Relaxed structures from a DFT study of interstitial N near the interface of HfO2/SiO2 on Si(001) (model 2)

They can include metastable forms and reference structures, such as a clean host or a free molecule. Learned potentials proposed many of the starting structures, and made any amorphous part.

A periodic cell (H8Hf66NO260Si244, net moment 1 μB), relaxed in HSE06:
579
Lattice="10.8885 10.8885 0 -10.8885 10.8885 0 -0.2638 -0.329 39.0348" pbc="T T T"
O -2.938 7.97 0.217
O 7.949 7.967 0.218
O 2.723 8.067 0.288
O 2.731 18.951 0.28
O -8.217 13.446 0.369
O 2.667 13.457 0.371
Si 1.639 6.889 0.619
Si -1.871 9.161 0.573
Si 9.01 9.163 0.571
Si -3.531 12.499 0.649
Si 1.646 17.776 0.617
Si -1.928 3.425 0.742
Si -4.055 6.87 0.689
Si 6.833 6.867 0.69
Si -9.312 12.299 0.741
Si 1.575 12.308 0.747
Si 7.34 12.5 0.66
Si -1.919 14.314 0.742
Si -7.051 9.179 0.754
Si 3.835 9.18 0.754
Si -7.139 14.585 0.807
Si 3.749 14.59 0.813
Si -0.121 8.013 1.759
Si -0.12 18.903 1.751
Si -2.869 5.227 1.925
Si -5.422 13.393 1.866
Si 5.459 13.397 1.878
Si -2.866 16.115 1.923
Si -0.121 2.519 1.964
Si -0.119 13.411 1.974
Si 2.616 5.299 2.072
Si -5.527 8.021 2.092
Si 5.359 8.02 2.091
Si -8.223 10.715 2.051
Si -2.8 10.746 2.052
Si 2.665 10.719 2.051
Si 8.084 10.746 2.056
Si 2.618 16.191 2.078
Si -1.432 6.623 3.21
Si -1.429 17.513 3.206
Si 1.203 3.93 3.343
Si 1.21 9.333 3.271
Si -6.797 12.077 3.315
Si 4.088 12.077 3.322
Si -4.199 14.793 3.328
Si 1.205 14.822 3.349
Si 6.687 14.797 3.334
Si 1.21 20.219 3.269
Si 4.015 6.616 3.409
Si -4.195 9.422 3.404
Si 6.691 9.42 3.406
Si -1.373 12.024 3.395
Si 9.516 12.025 3.393
Si 4.018 17.507 3.413
Si -2.78 7.989 4.634
Si -8.227 13.45 4.633
Si 2.661 13.451 4.639
Si -2.779 18.877 4.632
Si -0.13 5.299 4.683
Si 2.596 8 4.665
Si -0.052 10.666 4.736
Si -2.796 13.431 4.665
Si 8.093 13.431 4.664
Si -5.529 16.128 4.732
Si 5.359 16.13 4.738
Si -0.131 16.191 4.684
Si 2.596 18.89 4.666
Si -0.053 21.555 4.733
Si -5.545 10.742 4.768
Si 5.343 10.741 4.77
Si -1.465 3.916 6.038
Si -4.145 6.633 6.021
Si 1.259 6.636 6.034
Si -9.565 12.069 6.017
Si 1.323 12.069 6.02
Si -1.465 14.805 6.038
Si -4.146 17.519 6.018
Si 1.259 17.526 6.035
Si -1.446 9.326 6.058
Si 3.955 9.35 6.052
Si -6.933 9.352 6.052
Si -4.151 12.1 6.064
Si 6.738 12.1 6.064
Si -6.906 14.788 6.067
Si 3.983 14.789 6.071
Si -1.446 20.214 6.057
Si -0.063 2.543 7.359
Si -2.813 5.277 7.403
Si 2.621 5.282 7.399
Si -5.54 7.98 7.375
Si -0.083 7.977 7.417
Si 5.35 7.978 7.373
Si -8.257 10.719 7.423
Si -2.809 10.711 7.401
Si 2.631 10.718 7.423
Si 8.08 10.711 7.4
Si -5.513 13.45 7.421
Si -0.064 13.433 7.36
Si 5.376 13.449 7.422
Si -2.814 16.165 7.403
Si 2.62 16.172 7.402
Si -0.084 18.866 7.417
Si 1.27 3.909 8.743
Si -4.177 9.333 8.737
Si 6.711 9.332 8.737
Si -6.873 12.071 8.749
Si -1.433 12.085 8.732
Si 4.017 12.07 8.749
Si 9.456 12.084 8.732
Si 1.269 14.798 8.744
Si -1.451 6.621 8.762
Si 3.99 6.637 8.764
Si 1.266 9.348 8.773
Si -4.16 14.822 8.784
Si 6.729 14.822 8.785
Si -1.452 17.51 8.762
Si 3.99 17.526 8.765
Si 1.266 20.238 8.773
Si -0.105 5.252 10.109
Si -2.816 7.98 10.112
Si 2.638 8.004 10.145
Si -5.526 10.695 10.09
Si -0.132 10.688 10.104
Si 5.363 10.694 10.09
Si -8.228 13.448 10.079
Si 2.661 13.448 10.079
Si -2.75 13.472 10.118
Si 8.139 13.471 10.118
Si -0.106 16.141 10.109
Si -5.537 16.174 10.135
Si 5.352 16.174 10.135
Si -2.816 18.869 10.112
Si 2.637 18.893 10.146
Si -0.132 21.577 10.104
Si -9.625 12.073 11.359
Si -4.126 12.06 11.378
Si 1.264 12.074 11.358
Si 6.762 12.059 11.379
Si -4.161 6.637 11.494
Si 1.229 6.621 11.452
Si -1.493 9.338 11.503
Si -6.869 9.373 11.501
Si 4.019 9.372 11.502
Si -6.876 14.785 11.479
Si 4.013 14.785 11.48
Si -4.162 17.526 11.494
Si 1.228 17.51 11.452
Si -1.493 20.226 11.504
Si -1.415 3.938 11.556
Si -1.416 14.828 11.556
Si 0.022 2.513 12.807
Si 2.602 5.27 12.783
Si -2.858 10.744 12.832
Si 8.031 10.743 12.835
Si -8.304 10.773 12.753
Si 2.584 10.772 12.753
Si -5.442 13.383 12.754
Si 0.023 13.403 12.805
Si 5.446 13.383 12.754
Si 2.602 16.159 12.783
Si -2.84 5.294 12.919
Si -0.148 7.942 12.851
Si -5.469 8.032 12.865
Si 5.419 8.032 12.867
Si -2.84 16.185 12.919
Si -0.148 18.832 12.852
Si 4.001 6.623 14.088
Si 1.259 9.359 14.081
Si -6.918 12.137 14.076
Si -1.397 12.07 14.105
Si 3.97 12.136 14.076
Si 9.49 12.069 14.109
Si 4.002 17.511 14.087
Si 1.26 20.248 14.081
Si 1.379 3.842 14.222
Si -4.157 14.701 14.227
Si 1.379 14.733 14.223
Si 6.732 14.699 14.228
Si -1.543 6.689 14.347
Si -4.226 9.48 14.307
Si 6.662 9.479 14.311
Si -1.543 17.579 14.348
Si -5.928 15.78 15.303
Si 4.961 15.78 15.302
Si -0.345 4.929 15.368
Si -8.083 8.171 15.359
Si 2.803 8.17 15.36
Si -0.239 10.536 15.425
Si -7.494 13.998 15.412
Si 3.393 13.998 15.412
Si -0.345 15.819 15.37
Si -0.237 21.425 15.426
Si -2.507 2.661 15.538
Si -6.013 10.54 15.528
Si 4.873 10.539 15.529
Si -2.505 13.551 15.532
Si -2.607 8.462 15.681
Si 8.283 8.463 15.686
O -1.462 3.861 15.893
O -7.017 9.296 15.886
O 3.869 9.296 15.887
O -1.46 14.749 15.892
O -1.357 9.467 15.994
O -1.355 20.356 15.996
O 2.078 7.475 16.637
H -10.474 11.171 16.605
H 0.411 11.171 16.604
O 2.082 18.364 16.637
H 5.267 5.243 16.718
O 0.444 5.346 16.707
H 5.267 16.132 16.718
O 0.441 16.24 16.71
O -2.834 12.785 16.931
O 8.053 12.789 16.941
O -5.833 11.287 16.975
O 5.053 11.287 16.975
O -7.093 13.592 16.98
O 3.792 13.592 16.981
O -3.324 8.325 17.167
O 7.57 8.326 17.173
Si 1.184 6.482 17.521
Si 1.186 17.373 17.522
Si -6.237 12.568 17.895
Si 4.645 12.567 17.896
O 0.015 7.354 18.207
O 0.022 18.249 18.21
Si -3.275 12.347 18.429
Si 7.607 12.348 18.437
O 2.129 5.64 18.536
O -3.311 10.711 18.493
O 7.578 10.711 18.5
O 2.134 16.528 18.534
Si -3.312 9.1 18.597
Si 7.578 9.101 18.605
O -4.8 12.95 18.583
O 6.081 12.947 18.587
O -6.983 7.424 19.079
O 3.894 7.431 19.073
O -7.29 12.376 19.14
O 3.588 12.374 19.138
O -2.005 8.599 19.419
O -6.744 9.956 19.395
O 4.144 9.958 19.396
O -2.003 19.487 19.43
O -4.568 8.544 19.49
O 6.317 8.546 19.492
O -2.235 12.916 19.537
O -2.249 2.031 19.552
Si -0.551 7.9 19.602
Si -0.544 18.792 19.606
Si 3.067 6.192 19.712
Si 3.073 17.075 19.712
Si -6.138 8.546 19.873
Si 4.746 8.546 19.871
Si -7.261 11.216 20.233
Si 3.63 11.217 20.235
O 4.171 5.172 20.258
O 0.561 8.781 20.299
O 4.167 16.05 20.269
O 0.57 19.67 20.306
O -0.427 3.801 20.578
O -0.935 6.598 20.558
O -0.417 14.692 20.564
O -0.924 17.49 20.561
Si -1.247 2.398 20.811
O -4.121 5.804 20.774
Si -1.235 13.287 20.796
O -4.107 16.699 20.766
O 2.013 6.578 20.912
O -8.673 10.778 20.943
O 2.022 17.465 20.911
O -0.166 1.15 20.997
O 2.224 10.774 20.958
O -0.147 12.047 20.989
Si -5.47 16.01 21.283
Si 5.41 16.003 21.3
O -6.639 8.379 21.424
O 4.242 8.371 21.42
O -6.316 11.558 21.482
O 4.591 11.57 21.468
Hf -2.637 6.713 21.692
Hf 1.941 8.519 21.729
O -3.913 10.465 21.727
O -5.303 14.462 21.663
O 5.569 14.457 21.691
Hf -2.625 17.602 21.692
Hf 1.96 19.402 21.727
Hf 0.236 5.251 21.825
O 6.993 10.479 21.757
Hf 0.248 16.13 21.82
Si -9.88 11.437 21.918
Si 1.013 11.441 21.926
O -2.111 2.446 22.19
O -1.795 8.647 22.244
O -2.104 13.333 22.171
O -1.79 19.546 22.268
Si -5.203 11.108 22.518
Si 5.677 11.101 22.526
O 6.816 7.95 22.632
O -4.067 7.958 22.657
Si 7.684 9.349 22.7
Si -3.196 9.362 22.683
O -10.206 10.024 22.699
O 0.666 10.029 22.696
O -1.698 5.454 22.799
O -5.807 5.758 22.812
O 5.08 5.756 22.795
O -1.681 16.336 22.791
O -9.236 12.48 22.921
O 1.661 12.478 22.933
O 0.558 7.376 22.986
O 0.586 18.256 22.978
O -0.008 3.732 23.077
O 2.02 5.042 23.137
O 0.005 14.608 23.066
O 2.039 15.916 23.13
O -7.958 8.19 23.529
O 2.91 8.194 23.522
O -4.814 12.38 23.451
O 6.056 12.371 23.475
Hf -5.96 7.724 23.648
Hf 4.914 7.732 23.621
Hf -5.465 14.43 23.599
Hf 5.406 14.425 23.626
O -5.493 9.987 23.688
O 5.354 9.964 23.659
Hf -1.77 3.335 23.93
Hf -1.762 14.214 23.913
Hf -0.536 8.879 24.043
Hf -0.492 19.747 24.044
Hf 1.618 3.2 24.115
O 8.063 10.008 24.127
O -2.757 10.068 24.068
Hf 1.623 14.088 24.131
O -3.689 3.986 24.282
O -7.203 13.717 24.284
O 3.686 13.704 24.329
O -3.67 14.878 24.255
Hf 1.949 6.579 24.477
Hf 1.971 17.452 24.472
O -1.943 7.75 25.017
O -1.917 18.605 24.974
O -0.124 2.424 25.213
O 3.809 6.575 25.186
Hf -4.2 11.276 25.226
Hf 6.701 11.3 25.239
O -0.122 13.308 25.213
O 3.83 17.439 25.183
O -4.745 7.535 25.319
O 6.147 7.517 25.271
O -2.615 12.749 25.258
O 8.28 12.757 25.28
O 0.642 5.253 25.377
O 0.06 10.268 25.425
O 0.663 16.113 25.36
O 0.066 21.135 25.441
O 0.647 7.849 25.624
O 0.666 18.712 25.608
O -5.651 15.283 25.809
O -1.789 4.496 25.918
O 5.221 15.263 25.878
O -1.786 15.374 25.904
O 2.053 3.352 26.127
O -5.048 12.866 26.1
Hf -0.903 17.225 26.126
Hf -0.921 6.36 26.153
O 5.837 12.857 26.155
O 2.052 14.225 26.151
Hf -1.061 0.841 26.316
Hf -1.085 11.733 26.29
Hf -3.71 3.613 26.403
Hf 7.529 8.567 26.407
O 5.726 10.046 26.428
Hf 3.927 13.629 26.436
Hf -6.944 13.656 26.374
Hf -3.709 14.5 26.378
Hf -3.395 8.567 26.494
O -5.171 10.06 26.476
O -2.674 10.489 26.543
O 8.231 10.499 26.561
Hf 5.176 6.311 26.75
Hf -5.718 6.294 26.78
Hf 0.23 3.722 27.017
Hf 0.231 14.589 27.029
Hf 1.177 9.433 27.148
O -7.778 8.784 27.218
Hf -9.679 9.416 27.179
O 3.079 8.843 27.252
O 3.342 11.85 27.258
O -7.5 11.901 27.27
O -4.036 5.241 27.54
O -1.921 7.567 27.523
O -4.054 16.123 27.517
O -1.919 18.433 27.474
O -1.125 2.332 27.702
O -1.157 13.216 27.686
O 6.29 7.796 27.808
O 0.101 0.066 27.896
O -0.19 5.55 27.882
O -4.623 7.772 27.885
O 0.05 10.944 27.892
O -0.183 16.417 27.865
Hf 4.522 10.149 28.113
Hf -6.415 10.124 28.16
O -6.956 14.468 28.246
O 3.831 6.272 28.253
O -3.66 13.691 28.291
O 7.265 13.698 28.303
O 3.859 14.352 28.345
O 3.823 17.067 28.256
O 1.136 2.718 28.511
O 0.739 8.034 28.488
O 1.115 13.583 28.532
O 0.743 18.858 28.455
O -4.442 10.115 29.114
O 6.511 10.145 29.051
Hf -7.937 12.896 29.142
O -8.574 9.969 29.189
Hf 2.88 12.719 29.187
Hf -0.961 7.122 29.336
Hf 2.724 7.808 29.298
O 2.338 10.102 29.258
Hf -0.96 17.986 29.295
Hf 2.71 18.582 29.273
O 4.652 11.749 29.404
Hf -0.307 1.399 29.476
Hf -3.702 4.495 29.533
O -6.313 11.718 29.481
Hf -0.394 12.265 29.457
Hf -3.723 15.387 29.508
O 4.494 8.662 29.631
Hf -4.305 12.169 29.563
Hf 6.649 12.169 29.568
O -6.446 8.597 29.668
O -2.297 11.659 29.658
O 8.671 11.686 29.677
O -2.001 16.298 29.747
O -2.001 5.442 29.787
Hf 6.445 8.17 29.844
Hf -4.514 8.116 29.931
Hf 4.153 4.892 29.963
O -4.963 6.009 29.998
O 5.985 6.085 29.953
Hf 4.126 15.632 30.014
O -2.368 8.41 30.147
O -2.306 19.328 30.069
O -5.273 14.124 30.229
O 5.682 14.081 30.264
O -9.239 12.142 30.502
O 1.468 12.148 30.516
O 2.718 16.911 30.53
O 2.792 6.165 30.562
O 2.843 3.45 30.662
O -0.418 10.496 30.824
O 10.555 10.506 30.811
O 2.895 14.133 30.817
O -0.115 6.374 30.998
O -0.183 17.307 31.018
O -0.277 2.817 31.071
O 1.752 8.261 31.101
O -0.418 13.735 31.052
O 1.764 19.098 31.071
Hf -9.234 10.189 31.173
Hf 1.606 10.217 31.238
Hf -2.396 10.325 31.26
Hf 8.562 10.331 31.259
O -2.994 3.758 31.355
O -3.094 14.716 31.384
O -3.933 12.041 31.489
O 7.026 11.977 31.512
Hf -1.127 4.651 31.574
Hf -1.213 15.594 31.587
O -4.168 9.243 31.732
O 6.819 9.203 31.666
Hf 1.369 13.617 32.031
Hf 1.563 2.737 32.058
O 3.366 10.395 32.096
O 4.946 15.585 32.143
O -5.918 15.755 32.084
O -7.541 10.177 32.212
Hf 1.571 6.531 32.268
Hf 6.171 13.746 32.316
Hf -4.82 13.819 32.292
Hf 1.542 17.413 32.254
O 0.883 4.563 32.517
O -5.396 7.324 32.547
O 0.793 15.47 32.492
O 5.349 7.511 32.621
O -6.955 13.17 32.661
O -9.715 11.632 32.924
O 1.135 11.648 32.943
O 4.68 12.533 32.856
Si -6.128 5.971 33.146
Si 6.201 8.792 33.122
N -6.089 12.26 33.105
Si 4.75 6.081 33.156
Si -4.663 8.638 33.162
O -2.049 10.357 33.237
O 8.893 10.354 33.232
O -1.827 5.315 33.28
Si 4.2 11.066 33.286
O -1.883 16.257 33.304
O 3.21 17.169 33.33
O 3.187 6.272 33.401
Si -6.796 10.698 33.505
O 0.585 7.603 33.602
O 0.583 18.453 33.627
O 5.352 10.016 33.741
O -5.649 9.664 33.95
O -3.407 8.373 34.149
O 7.409 8.468 34.159
O 6.575 14.206 34.185
O -4.401 14.264 34.152
O 1.591 13.523 34.411
O 1.606 2.583 34.468
O -5.291 5.743 34.497
O 5.633 5.83 34.478
Si -9.28 11.785 34.469
Si 1.691 11.834 34.454
Si -2.313 9.524 34.599
Si 8.568 9.55 34.601
O 3.184 11.279 34.575
O -7.842 11.083 34.699
Si -1.625 5.129 34.856
Si -1.653 16.028 34.871
O -0.701 14.703 35.028
O -0.683 3.805 35.059
Si 0.047 7.641 35.102
Si 0.031 18.515 35.122
Si -4.482 4.534 35.207
O -0.942 8.921 35.229
Si -4.514 15.475 35.188
O -0.973 19.782 35.231
O -0.856 6.369 35.516
Si 0.811 3.549 35.586
Si 0.795 14.458 35.556
O -0.871 17.246 35.556
O -3.004 4.983 35.674
O -10.251 11.301 35.651
O 0.788 11.291 35.662
O -3.025 15.847 35.69
O 1.642 4.885 35.812
O -2.992 10.354 35.834
O 7.93 10.417 35.832
O 1.625 15.792 35.789
O 1.332 7.534 36.12
O 1.323 18.423 36.137
O 5.505 15.142 36.517
O -5.432 15.177 36.48
Si 1.923 6.167 36.778
Si 1.929 17.053 36.776
O 0.721 2.656 36.928
O 0.719 13.55 36.888
Si 0.194 1.127 37.045
O 3.535 6.19 36.985
Si 0.235 12.006 37.016
O 3.547 17.051 36.959
O -1.363 11.934 37.092
O -1.4 1.097 37.194
Si -2.54 10.838 37.306
Si 8.328 10.861 37.328
Si 4.678 5.185 37.565
Si 4.693 16.06 37.562
O -3.761 11.547 38.13
O 7.085 11.538 38.145
O 1.129 5.893 38.179
O -1.903 9.623 38.192
O 8.964 9.627 38.189
O 1.148 16.766 38.181
O -10.032 11.322 38.338
O 0.852 11.341 38.343
H -1.824 3.5 38.397
O 5.761 6.041 38.404
O -5.13 6.051 38.401
H -1.804 14.372 38.393
O 3.955 4.091 38.483
O 3.958 14.982 38.489
H -6.687 9.443 38.58
H 4.196 9.442 38.577
